Simulation summary

We ran DFT (r2SCAN) on Co$_{2}$Hf$_{2}$Ta [Immm, orthorhombic] and found that its magnitude of e²qQ/h at the Ta site is 2382 MHz, its highest zero-field quadrupole resonance frequency of the Ta nuclei is 509 MHz, its Co-site V$_{zz}$ is 0.75 ×10²¹ V/m², its Co-site field-gradient asymmetry parameter is 0.20, its magnitude of e²qQ/h at the Co site is 7.65 MHz and its highest zero-field quadrupole resonance frequency of the Co nuclei is 1.63 MHz. When Li$_{3}$S$_{8}$Tm$_{3}$Zr [R$\bar{3}$m, rhombohedral] is calculated with DFT (r2SCAN), the magnitude of e²qQ/h at the Zr site is 1.61 MHz and the highest zero-field quadrupole resonance frequency of the Zr nuclei is 0.484 MHz. When MnPd14Bi [P4/mmm] is calculated with DFT (r2SCAN), the magnitude of e²qQ/h at the Bi site is 57.3 MHz and the highest zero-field quadrupole resonance frequency of the Bi nuclei is 9.54 MHz. When Al$_{3}$CoNb$_{2}$ [P6$_{3}$/mmc, hexagonal] is calculated with DFT (r2SCAN), the magnitude of e²qQ/h at the Co site is 31.7 MHz, the highest zero-field quadrupole resonance frequency of the Co nuclei is 6.79 MHz, the Al-site V$_{zz}$ is -1.15 ×10²¹ V/m², the Al-site field-gradient asymmetry parameter is 0.24, the magnitude of e²qQ/h at the Al site is 4.06 MHz and the highest zero-field quadrupole resonance frequency of the Al nuclei is 1.20 MHz. We ran r2SCAN+rVV10 on BiSbSnZn [R3m, rhombohedral] and found that its magnitude of e²qQ/h at the Sb site is 207 MHz and its highest zero-field quadrupole resonance frequency of the Sb nuclei is 62.0 MHz. When Cl$_{6}$HgKSc [P$\bar{3}$1c, trigonal] is calculated with r2SCAN+rVV10, the magnitude of e²qQ/h at the Sc site is 1.70 MHz, the highest zero-field quadrupole resonance frequency of the Sc nuclei is 0.365 MHz, the Cl-site V$_{zz}$ is -6.98 ×10²¹ V/m², the Cl-site field-gradient asymmetry parameter is 0.67, the magnitude of e²qQ/h at the Cl site is 13.8 MHz and the highest zero-field quadrupole resonance frequency of the Cl nuclei is 7.39 MHz. When La2MgBi [P4/mmm] is calculated with r2SCAN+rVV10, the magnitude of e²qQ/h at the Mg site is 7.71 MHz, the highest zero-field quadrupole resonance frequency of the Mg nuclei is 2.31 MHz, the Bi-site V$_{zz}$ is 33.1 ×10²¹ V/m², the Bi-site field-gradient asymmetry parameter is 0.01, the magnitude of e²qQ/h at the Bi site is 337 MHz and the highest zero-field quadrupole resonance frequency of the Bi nuclei is 56.2 MHz. When HfO$_{6}$ScTa [P4$_{2}$nm, tetragonal] is calculated with DFT (r2SCAN), the magnitude of e²qQ/h at the Hf site is 1179 MHz, the highest zero-field quadrupole resonance frequency of the Hf nuclei is 241 MHz, the Ta-site V$_{zz}$ is -15.3 ×10²¹ V/m², the Ta-site field-gradient asymmetry parameter is 0.70, the magnitude of e²qQ/h at the Ta site is 1173 MHz and the highest zero-field quadrupole resonance frequency of the Ta nuclei is 238 MHz. When Ga$_{2}$InNi$_{9}$ [P4/mmm, tetragonal] is calculated with DFT (r2SCAN), the magnitude of e²qQ/h at the Ga site is 0.375 MHz and the highest zero-field quadrupole resonance frequency of the Ga nuclei is 0.188 MHz. When MgGa2Bi [P4/mmm] is calculated with DFT (r2SCAN), the magnitude of e²qQ/h at the Ga site is 10.5 MHz, the highest zero-field quadrupole resonance frequency of the Ga nuclei is 5.43 MHz, the Bi-site V$_{zz}$ is 49.5 ×10²¹ V/m², the Bi-site field-gradient asymmetry parameter is 0.00, the magnitude of e²qQ/h at the Bi site is 505 MHz and the highest zero-field quadrupole resonance frequency of the Bi nuclei is 84.2 MHz. We ran DFT (r2SCAN) on AlS$_{6}$Sr$_{2}$U [P2$_{1}$/c, monoclinic] and found that its magnitude of e²qQ/h at the Al site is 1.66 MHz and its highest zero-field quadrupole resonance frequency of the Al nuclei is 0.479 MHz. We ran DFT (r2SCAN) on Ti3Ir2Ge3 [P-62m] and found that its magnitude of e²qQ/h at the Ge site is 43.9 MHz and its highest zero-field quadrupole resonance frequency of the Ge nuclei is 6.98 MHz. When GeLa$_{6}$Sb$_{2}$Se$_{3}$ [C2/m, monoclinic] is calculated with r2SCAN+rVV10, the magnitude of e²qQ/h at the Sb site is 25.1 MHz and the highest zero-field quadrupole resonance frequency of the Sb nuclei is 7.25 MHz. When BaMg5Al2 [Immm] is calculated with DFT (r2SCAN), the magnitude of e²qQ/h at the Al site is 0.287 MHz and the highest zero-field quadrupole resonance frequency of the Al nuclei is 0.082 MHz. When As$_{3}$CuTi$_{2}$ [P$\bar{4}$m2, tetragonal] is calculated with DFT (r2SCAN), the magnitude of e²qQ/h at the Cu site is 19.5 MHz and the highest zero-field quadrupole resonance frequency of the Cu nuclei is 9.76 MHz. We ran DFT (r2SCAN) on CaF$_{8}$In$_{2}$ [C2/m, monoclinic] and found that its magnitude of e²qQ/h at the In site is 88.7 MHz and its highest zero-field quadrupole resonance frequency of the In nuclei is 14.8 MHz. We ran DFT (r2SCAN) on Ba$_{2}$Pd$_{3}$Sr$_{2}$ [C2/m, monoclinic] and found that its magnitude of e²qQ/h at the Sr site is 44.3 MHz and its highest zero-field quadrupole resonance frequency of the Sr nuclei is 6.92 MHz. When Al$_{4}$Cu$_{9}$Sr [I4/mcm, tetragonal] is calculated with DFT (r2SCAN), the magnitude of e²qQ/h at the Al site is 5.09 MHz and the highest zero-field quadrupole resonance frequency of the Al nuclei is 1.53 MHz. When La$_{2}$Pd$_{4}$SbSn$_{3}$ [P$\bar{4}$m2, tetragonal] is calculated with DFT (r2SCAN), the magnitude of e²qQ/h at the Sb site is 219 MHz and the highest zero-field quadrupole resonance frequency of the Sb nuclei is 65.6 MHz. When Cu2RuO5 [P4mm] is calculated with r2SCAN+rVV10, the magnitude of e²qQ/h at the Ru site is 423 MHz and the highest zero-field quadrupole resonance frequency of the Ru nuclei is 127 MHz. We ran DFT (r2SCAN) on SrNiAl3 [Pnma] and found that its magnitude of e²qQ/h at the Ni site is 8.90 MHz and its highest zero-field quadrupole resonance frequency of the Ni nuclei is 4.94 MHz. We ran r2SCAN+U+rVV10 on Cl$_{5}$LiTl$_{2}$V [Cmc2$_{1}$, orthorhombic] and found that its magnitude of e²qQ/h at the V site is 1.79 MHz and its highest zero-field quadrupole resonance frequency of the V nuclei is 0.364 MHz. We ran r2SCAN+U on Mg6ZnVO8 [P4/mmm] and found that its magnitude of e²qQ/h at the V site is 0.815 MHz and its highest zero-field quadrupole resonance frequency of the V nuclei is 0.175 MHz. When Ca$_{4}$Sb$_{2}$Te [I$\bar{4}$2d, tetragonal] is calculated with r2SCAN+rVV10, the magnitude of e²qQ/h at the Sb site is 67.8 MHz, the highest zero-field quadrupole resonance frequency of the Sb nuclei is 18.8 MHz, the Te-site V$_{zz}$ is 5.42 ×10²¹ V/m² and the Te-site field-gradient asymmetry parameter is 0.00. When La2OTe2 [Ibam] is calculated with r2SCAN+rVV10, the magnitude of e²qQ/h at the O site is 0.625 MHz, the highest zero-field quadrupole resonance frequency of the O nuclei is 0.186 MHz, the Te-site V$_{zz}$ is 7.78 ×10²¹ V/m² and the Te-site field-gradient asymmetry parameter is 0.00. When Ba$_{2}$F$_{2}$MnSe$_{2}$ [P$\bar{4}$m2, tetragonal] is calculated with DFT (r2SCAN), the magnitude of e²qQ/h at the Mn site is 9.50 MHz, the highest zero-field quadrupole resonance frequency of the Mn nuclei is 2.85 MHz, the Se-site V$_{zz}$ is 11.3 ×10²¹ V/m² and the Se-site field-gradient asymmetry parameter is 0.97. When GaLa$_{3}$MgSe$_{7}$ [P6$_{3}$, hexagonal] is calculated with r2SCAN+rVV10, the magnitude of e²qQ/h at the Mg site is 0.182 MHz, the highest zero-field quadrupole resonance frequency of the Mg nuclei is 0.055 MHz, the Ga-site V$_{zz}$ is 0.088 ×10²¹ V/m², the Ga-site field-gradient asymmetry parameter is 0.00, the magnitude of e²qQ/h at the Ga site is 0.363 MHz and the highest zero-field quadrupole resonance frequency of the Ga nuclei is 0.182 MHz. When Bi$_{4}$HfTi [I422, tetragonal] is calculated with r2SCAN+rVV10, the magnitude of e²qQ/h at the Ti site is 21.3 MHz, the highest zero-field quadrupole resonance frequency of the Ti nuclei is 4.56 MHz, the Bi-site V$_{zz}$ is -47.9 ×10²¹ V/m², the Bi-site field-gradient asymmetry parameter is 0.47, the magnitude of e²qQ/h at the Bi site is 489 MHz and the highest zero-field quadrupole resonance frequency of the Bi nuclei is 80.0 MHz. When Au$_{4}$Cu$_{2}$Ge [Cmmm, orthorhombic] is calculated with DFT (r2SCAN), the magnitude of e²qQ/h at the Ge site is 21.9 MHz and the highest zero-field quadrupole resonance frequency of the Ge nuclei is 3.60 MHz. When In2TiF8 [C2/m] is calculated with r2SCAN+U+rVV10, the magnitude of e²qQ/h at the Ti site is 31.5 MHz and the highest zero-field quadrupole resonance frequency of the Ti nuclei is 6.75 MHz. When BeRb$_{2}$Te$_{2}$ [Ibam, orthorhombic] is calculated with r2SCAN+rVV10, the magnitude of e²qQ/h at the Be site is 0.050 MHz, the highest zero-field quadrupole resonance frequency of the Be nuclei is 0.026 MHz, the Te-site V$_{zz}$ is -17.1 ×10²¹ V/m² and the Te-site field-gradient asymmetry parameter is 0.26. When O$_{6}$RuSrV [P3, trigonal] is calculated with DFT (r2SCAN), the magnitude of e²qQ/h at the Ru site is 17.7 MHz, the highest zero-field quadrupole resonance frequency of the Ru nuclei is 5.31 MHz, the V-site V$_{zz}$ is 2.89 ×10²¹ V/m², the V-site field-gradient asymmetry parameter is 0.01, the magnitude of e²qQ/h at the V site is 3.63 MHz and the highest zero-field quadrupole resonance frequency of the V nuclei is 0.779 MHz.